Computed values

bare Ru(0001) against ZrO2(-111) (monoclinic, hydroxylated, 4.5 bridging OH per nm²), initial uptake of tricarbonyl(trimethylenemethane)ruthenium after the inhibitor bis(dimethylamino)dimethylsilane (100 Pa; a full layer wherever it stays), precursor partial pressure 10 Pa by transition-state theory on rev-vdW-DF2//r2SCAN+rVV10 (no better than guessing on published processes) (remark: this method missed its lab check on sticking probabilities; first steps on ideal surfaces, not a film's selectivity; this approach missed its lab check on selectivity; uptake on Ru(0001) may be too high; uptake on ZrO2 may be too low) -> log10 of the Ru(0001)/ZrO2 uptake rate ratio at 150 °C 43.6
Pt(111), with a quarter layer of O in fcc hollows (2×2), etch step HF(g) → F (on 1 Pt) + H (on 1 O) (HF splitting its H-F bond, starting over Pt and O), 1.07 nm² surface cell by RPBE//r2SCAN+rVV10 (remark: not checked against measurements; its electronic state is in doubt) -> activation barrier relative to the adsorbed state 0.38 eV, transition state energy with respect to the separated reactants 0.42 eV, reverse activation energy 0.12 eV, highest overall barrier between any state and a later state on the energy profile 0.42 eV